Computed values

According to r2SCAN on HSE06 geometries, Ge on Mg's site in MgO (Fm-3m) (charge +1, spin 1/2, about Oh symmetry) (remark: this charge is never the stable one) has a total spin population on the Ge atoms of 0.35 electrons, a total spin population on the Mg atoms of 0.05 electrons and a total spin population on the O atoms of 0.60 electrons.
According to transition-state theory with Eckart tunneling on ωB97M-V//ωB97X-D3(BJ), the exchange of ligands between VOCl3(g) and SiH3N(CH3)2(g) producing VO(N(CH3)2)Cl2(g) and SiH3Cl(g) (remark: not checked against measurements) has a log10 of the high-pressure-limit rate constant (cm³ molecule⁻¹ s⁻¹) at 100 °C of -19.5, a log10 of the high-pressure-limit rate constant (cm³ molecule⁻¹ s⁻¹) at 200 °C of -18.8, a log10 of the high-pressure-limit rate constant (cm³ molecule⁻¹ s⁻¹) at 300 °C of -18.3 and a log10 of the high-pressure-limit rate constant (cm³ molecule⁻¹ s⁻¹) at 400 °C of -17.9.
According to r2SCAN, calcium oxide (CaO) (Fm-3m) (stretched along [110], otherwise unconstrained) (remark: past the first instability in r2SCAN) has a smallest Christoffel matrix eigenvalue ρv² over all directions at 17.5% tensile strain of 7.2 GPa, a smallest Christoffel matrix eigenvalue ρv² over all directions at 20% tensile strain of 0.0 GPa and a smallest Christoffel matrix eigenvalue ρv² over all directions at 22.5% tensile strain of -6.0 GPa.
According to harmonic transition-state theory on r2SCAN+rVV10//rev-vdW-DF2, decomposition of SiH3N(CH3)2* to N(CH3)2* + SiH3* on t-WSi2(112) with Si termination and a precoverage of 14.5 F/nm² (slab area 1.24 × 10⁻¹⁴ cm² per cell) (remark: the same calculation in rev-vdW-DF2 missed its lab check on clean surfaces' barriers; the layer has a lower arrangement that the search missed; the barrier may be too high, as the path starts above the reactants' lowest state; the surface itself rearranges; the layer rearranges into a higher form than its reference, and a lower one may exist; may include a further rebuilding of the surface; may be too fast, as any rise to the separated fragments isn't counted) has a decadic logarithm of the reactive sticking coefficient at 300 °C in the absence of blocking by the layer of -20.7.
According to HSE06, boron-site zinc in zinc-blende boron nitride (spin-polarized, total moment 2 μB at charge state +1 and 1 μB at charge state 0) (remark: such values missed their lab check) has a Franck–Condon relaxation energy in charge state +1 after a vertical transition from charge state 0 of 0.30 eV, a Huang–Rhys factor on the q = +1 potential energy surface, starting from the q = 0 structure of 3.1, a 1D effective phonon energy ħΩ, charge +1, +1/0 CCD of 72 meV, a Franck–Condon relaxation energy in charge state 0 after a vertical transition from charge state +1 of 0.34 eV, a Huang–Rhys factor on the q = 0 potential energy surface, starting from the q = +1 structure of 3.3 and a 1D effective phonon energy ħΩ, charge 0, +1/0 CCD of 82 meV.
At the HSE06 level, Al_{Si}-Al_{Si} in 4H-SiC (Si(k) and Si(k) sites, total magnetization 2 μ_B (q = 0) and 1 μ_B (q = -1), metastable structure at q = -1) (remark: the spin is unsure) shows a trap level Et − Ev (0/−) of 0.13 eV and a trap depth Ec − Et (0/−) of 3.01 eV.
At the HSE06 level, Si on C's site near the interface of nitrided SiO2 on the polar faces of 4H-SiC (3.8 Å into the 4H-SiC from interface 1, the Si face, (0001), of 4H-SiC against nitrided SiO2, at a site bonded to 4 Si) (remark: one site in one model) shows a net spin polarization N↑ − N↓ in charge state 0 of 0.00 μ_B, a minimum bond length at the Si atom (Si–Si bond), charge state 0 of 2.152 angstrom and a net atomic charge on the Si atom from IAO population analysis, charge state 0 of -0.24 e.
According to r2SCAN ΔSCF, an N atom (bonded to 6 Ti at 2.09 to 2.24 Å; 2.9 Å from the defect's centre; 4.4 Å into the electrode from the electrode's other outer plane) at O on N's site (4.4 Å into the electrode from the electrode's outer plane) in a stack of monoclinic HfO2(010) between TiN(001) electrodes with 7.5 more O per nm² (remark: atoms' shifts narrowly missed their lab check; one small model of the interface) has a N 1s core-electron binding energy (CEBE) from the Fermi level, with one-line calibration to experiment of 396.93 eV and a N 1s BE shift vs. the mean BE inside the defect-free electrode of -0.13 eV.
At the RPBE level, P diffusing along the Rh(111)/TiN(111) CSL interface (Ti termination) (16:13 surface unit cells, twist angle 13.9°, in-plane strain in TiN of -0.4% and -0.4%) (remark: the same calculation in r2SCAN missed its lab check; an idealized interface; may depend on the cell's width) shows a ΔE_seg (reference: most stable solute site in bulk Rh, negative = segregation favored) of -0.62 eV.
At the harmonic transition-state theory on rev-vdW-DF2 level, the reaction AlH(CH3)2* → Al(CH3)2* + H* on Al-terminated θ-CuAl2(001) precovered with 2.2 Me-amd per nm² (1.83 nm² cell, Me-amd: N,N'-dimethylacetamidinate) (remark: this method missed its lab check on clean surfaces' barriers; the layer has a lower arrangement that the search missed) shows a log10 of the forward rate constant in s⁻¹ at 200 °C of 7.1, a log10 of the forward rate constant in s⁻¹ at 300 °C of 8.1, a log10 of the forward rate constant in s⁻¹ at 400 °C of 8.8, a 300 °C reverse rate constant per site at unit coverages, log10(k/s⁻¹) of 11.3 and a decadic logarithm of the reactive sticking coefficient at 300 °C in the absence of blocking by the layer of 0.0.
At the r2SCAN with half a core hole level, an O atom (neighbours Ga at 1.87 Å (which has 4 O), Zn at 1.90 Å (3 O), Zn at 1.97 Å (4 O), Zn at 2.15 Å (4 O); 2.75 Å from the defect) at an O vacancy (charge +2; the missing O was bonded to 4 Zn; nearest metals Zn at 2.3 Å, Zn at 2.5 Å, Zn at 2.7 Å, Zn at 2.7 Å and Ga at 3.3 Å) in amorphous gallium-zinc oxide (1:1 Ga:Zn) (broadened by 1 eV, energy scale aligned to the experimental peak of ZnO) (remark: not checked against measurements; a learned potential made the glass) shows a σ_peak (O K-edge absorption, 1st of 5 peaks) of 1.00 Mb, a cross section at the 2nd of 5 maxima in the O K-edge NEXAFS of 1.00 Mb, an O K-edge XAS peak height (absolute cross section, 3rd of 5 peaks) of 1.01 Mb, an O K-edge absorption cross section at the 4th of 5 peaks of 0.65 Mb and an O K-edge absorption cross section at the 5th of 5 peaks of 0.69 Mb.
At the r2SCAN+rVV10 level, Zn2 cluster on Ta(110) (most favorable lying-down configuration) shows a min. d(Zn–Zn), intracluster of 2.76 angstrom, a distance to the nearest surface Ta atom of 2.63 angstrom, an overall charge state of the cluster from Bader charge analysis of -0.53 e, a cluster-projected net spin moment, Hirshfeld scheme of 0.0 μ_B and an adhesion energy relative to the free cluster frozen in its supported geometry (positive = bound) of 3.95 eV.
According to HSE06, C_{Ge}-H_{i} in Ge (at the measured lattice, charge 0, spin 1/2, about C3v symmetry, nucleus: Ge with 4 Ge at 2.41 to 2.45 Å, 2.41 Å from the atom with the most spin, mean of 3 alike) (remark: the isotropic part lacks core polarization) has a ⁷³Ge Fermi contact hyperfine interaction of 3.49 MHz and an anisotropic ⁷³Ge hyperfine coupling constant b (A∥ = a + 2b) of -0.76 MHz.
At the rev-vdW-DF2 level, HfCpCl2 adsorbed on Hf/N-terminated HfN(100) shows a shortest interfacial Hf–N bond, adsorbate Hf to surface N of 2.26 angstrom, a minimum Hf-Hf bond length between adsorbate and surface of 3.17 angstrom, a shortest interfacial Cl–Hf bond, adsorbate Cl to surface Hf of 2.57 angstrom, a r_max(Hf–C), adsorbate-internal bonds of 2.50 angstrom, a max. C-C bond length (adsorbate) of 1.44 angstrom and a Hf-Cl bond length of the adsorbed species of 2.53 angstrom.
At the RPBE//rev-vdW-DF2 level, SiH2CH3 adsorbed on Si-terminated CoSi2(111) precovered with 2.7 Me-amd per nm² (1.49 nm² cell, Me-amd: N,N'-dimethylacetamidinate) (remark: the same calculation in rev-vdW-DF2 missed its lab check on clean surfaces; an adsorbed state may be short-lived; the layer has a lower arrangement that the search missed) shows a formation energy E_f with respect to gaseous CH4, SiH4 and H2 of 0.36 eV.
According to harmonic transition-state theory on rev-vdW-DF2, the reaction AlH(CH3)* → Al(CH3)* + H* on Al-terminated Ni2Al3(10-11) (remark: this method missed its lab check on barriers) has a log10 of the forward rate constant in s⁻¹ at 200 °C of 10.6, a log10 of the forward rate constant in s⁻¹ at 300 °C of 11.1, a log10 of the forward rate constant in s⁻¹ at 400 °C of 11.4 and a 300 °C reverse rate constant per site at unit coverages, log10(k/s⁻¹) of 9.8.
At the r2SCAN molecular dynamics level, the recoil ejection of HfCl from the surface of hydroxylated monoclinic HfO2(001), with 7.6 bridging OH per nm², then modified (OH replaced by Cl: 0.9 per nm²) (kick along the outward normal to the group HfCl as a whole with ligands that it shared with its neighbours, which has 5 Hf-O and 1 Cl-Hf bonds to the surface and whose Hf lies 1.80 Å below the highest atom, 1.06 nm² cell at 0 K, one trajectory after a recoil of 18.21 eV, the departing fragment being the kicked atoms with any ligands that hung on them, less any that have broken away) (remark: may be off, as the trajectory didn't conserve energy well) shows a maximum backward pull on the departing fragment of 6.58 eV/Å and a height gained by the departing fragment at the maximum pull-back force of 2.35 angstrom.
According to HSE06, interstitial H near the interface of pseudomorphic Ge on Si(001) (7.3 Å deep in the Ge from interface 1, bonds to 2 Ge at charge +1 vs. 1 Ge at charge -1) (remark: one site in one model) has a net spin polarization N↑ − N↓ in charge state +1 of 0.00 μ_B, a H–Ge bond length, the shortest bond of the H atom, in charge state +1 of 1.635 angstrom and a net atomic charge on the H atom from IAO population analysis, charge state +1 of -0.10 e.
At the HISS + transition-state theory with a kT/h prefactor level, a Si dangling bond back-bonded to three Si atoms near the HfSiO4/Si(001) interface (0.6 Å into the Si from interface 1, the upper (001) face of Si against HfSiO4, total charge +1, reaction: Si-H → bare Si + H in a nearby bond) (remark: one path at one site in one model; the same calculation in HSE06 missed its lab check) shows a log10(k_reverse [s⁻¹]) at 125 °C, incl. ZPE of -0.1 and a log10(k_reverse [s⁻¹]) at 400 °C, incl. ZPE of 5.5.
According to HSE06, Ag_{Zn}-S_{O} in zinc oxide (ZnO) (charge 0, spin 1/2, about C3v symmetry, nucleus: S with 3 Zn at 2.27 Å and 1 Ag at 2.32 Å, part of the defect, 2.32 Å from the atom with the most spin) (remark: the isotropic part lacks core polarization) has an isotropic component of the sulfur-33 hyperfine interaction of 47.5 MHz and a ³³S anisotropic hf interaction constant b (A_parallel = a_iso + 2b) of 33.3 MHz.
At the HSE06-D3(BJ)//r2SCAN+rVV10 level, the reaction H2O(g) + H* → OH* + H2(g) (exchange with a surface group; the molecule's H atom bonds to the surface group's H atom, and the rest of the molecule stays on the surface) at a surface In atom on H-covered InN(0001) (H on three top atoms in four, 1.30 nm² cell) (remark: not checked against measurements) shows an Ea (relative to the adsorbed state) of 0.79 eV, a transition-state energy relative to the separated reactants of -0.32 eV and an activation energy of the reverse reaction starting from the adsorbed products of 0.21 eV.
According to r2SCAN+rVV10, antipolar orthorhombic (Pbca) ZrO2 with Al on 12.5% of the cation sites and compensating vacancies on 3.12% of the O sites, with the dopants clustered on neighbouring sites (stress-free, Zr28Al4O62 cell) has a Q_Bader(Al), mean of 2.59 e, a Q_Bader(Zr), mean of 2.68 e and a Q_Bader(O), mean of -1.38 e.
According to PBE0-D3(BJ), gaseous Pt(PF3)2 has a central Pt atomic charge from intrinsic atomic orbitals of -0.32 e and a Q_Bader of the central Pt of -0.29 e.
According to ωB97M-V//r2SCAN+rVV10, HNMe2 adsorbed on α-quartz SiO2(0001) with 9.7 F per nm² (0.70 intact molecules per nm²) (remark: not checked against measurements) has a binding energy to the surface (negative if bound) of -0.93 eV.
At the r2SCAN molecular dynamics level, the P recoil in gallium phosphide (GaP) (F-43m) (E_PKA = 17.2 eV, one run, T = 0 K, 144 atoms, CN = 4 (Ga), initial velocity along [0.17 -1 0.01], 48° off the PKA→bonded neighbor vector, impact parameter b = 1.6 Å to Ga 4.2 Å ahead) shows a kinetic energy of the primary knock-on atom at 38.73 fs of 3.97 eV, a kinetic energy of the primary knock-on atom at 57.15 fs of 2.80 eV, a kinetic energy of the primary knock-on atom at 88.67 fs of 1.36 eV, a kinetic energy of the primary knock-on atom at 130.3 fs of 1.32 eV, a kinetic energy of the primary knock-on atom at 197.57 fs of 0.42 eV and a kinetic energy of the primary knock-on atom at 288.86 fs of 0.34 eV.
According to optB88-vdW//rev-vdW-DF2, the reaction Al(dmap)(CH3)2* → Al(dmap)(CH3)* + CH3* on Al-terminated NiAl(100) (dmap: 1-dimethylamino-2-propoxide) (remark: the same calculation in rev-vdW-DF2 missed its lab check; no saddle, as the path falls straight to the products; the top lies below the separated reactants or products) has a peak energy of the proposed reaction pathway with respect to the adsorbed reactant of -0.02 eV and an E_max of the proposed path vs. gas-phase reactant of -2.34 eV.
At the r2SCAN+rVV10//rev-vdW-DF2 level, conversion of adsorbed Mo((CH3)3CN)2(N(CH3)2)2 into Mo((CH3)3CN)2(CH3NCH2)(N(CH3)2)* plus adsorbed H on Mo(321), NH precoverage 9.0 nm⁻² (slab area 1.67 × 10⁻¹⁴ cm² per cell) (remark: the same calculation in rev-vdW-DF2 missed its lab check on clean surfaces' barriers; the layer rearranges into a higher form than its reference, and a lower one may exist; the search may have missed a lower arrangement of the layer; any barrier to entering the layer is left out) shows an ETS relative to the gas-phase reactant of -1.66 eV.
According to r2SCAN, one impact of a neutral 5 eV Cl atom on rearranged amorphous Si3N4 with NH2 and NH groups (incident along the normal, aimed at a point 0.1 Å from the highest Si atom, on a line that passes 0.60 Å from H 0.7 Å above the top and 0.66 Å from N at the top, slab at 0 K) (remark: not checked against measurements; one trajectory, not a mean; a learned potential made the glass) has a post-impact energy change, relaxed slab holding the Cl plus departed species at rest, referenced to the pristine slab plus free projectile of -1.73 eV.
At the G0W0@ωB97X-D3(BJ)//ωB97X-D3(BJ) level, gaseous MnCp(CO)(PF3) (name: carbonyl(cyclopentadienyl)(trifluorophosphine)manganese) (remark: not checked against measurements; a ground state's spin is unsure) shows a negative of the energy of occupied level 7 relative to vacuum, counted from the highest, degenerate levels grouped of 9.2 eV, a negative of the energy of occupied level 8 relative to vacuum, counted from the highest, degenerate levels grouped of 9.5 eV, a negative of the energy of occupied level 9 relative to vacuum, counted from the highest, degenerate levels grouped of 10.0 eV, a negative of the energy of occupied level 10 relative to vacuum, counted from the highest, degenerate levels grouped of 12.3 eV, a negative of the energy of occupied level 11 relative to vacuum, counted from the highest, degenerate levels grouped of 13.5 eV and a negative of the energy of occupied level 12 relative to vacuum, counted from the highest, degenerate levels grouped of 14.1 eV.
At the rev-vdW-DF2 level, the reaction IrCp(CO)2* → Ir(CO)2* + (Cp)* on Ir(211) precovered with 1.6 (Cp) per nm² (slab area 1.82 × 10⁻¹⁴ cm² per cell) (remark: this method missed its lab check on clean surfaces' barriers; no saddle, and the path may rise further) shows a peak energy of the proposed reaction pathway with respect to the adsorbed reactant of 0.14 eV and an E_max of the proposed path vs. gas-phase reactant of -4.46 eV.
At the harmonic transition-state theory on RPBE//rev-vdW-DF2 level, SiH3CH3* → CH3* + SiH3* on the Ni/Si-terminated NiSi(010) surface (b < a < c) (remark: a pose with a barely broken bond is lower) shows a 300 °C reverse rate constant per site at unit coverages, log10(k/s⁻¹) of -0.2.
At the RPBE-D3(0) on r2SCAN+rVV10 geometries level, one Se atom on free-standing graphene with a six-atom hole (one ring) whose 6 rim atoms are replaced by O (remark: barely checked against measurements) shows a binding energy at the most stable site (relative to the free atom, positive if bound) of 1.07 eV.